First-principles data

We ran transition-state theory on r2SCAN+rVV10 on bis(cyclopentadienyl)dimethylhafnium adsorbed on a full inhibitor layer of bis(dimethylamino)dimethylsilane (bound by SiMe2(NMe2)2 + H* → SiC4H12N* + C2H7N; 2.1 per nm²), less one molecule per cell, on amorphous SiO2 with 4.1 OH per nm² (1.45 nm² cell) (remark: not checked against measurements; one patch of a glass that a learned potential made; the reference layer relaxed to a lower form; the slab has a lower form; with estimated vibrations) and found that its Arrhenius parameter Ea of molecular desorption at 250 °C is 0.71 eV, its log10 of the attempt frequency for molecular desorption in s⁻¹ at 250 °C is 17.8, its log10 of the molecular desorption rate constant in s⁻¹ at 150 °C is 9.3, its log10 of the molecular desorption rate constant in s⁻¹ at 250 °C is 11.0 and its log10 of the molecular desorption rate constant in s⁻¹ at 350 °C is 12.1.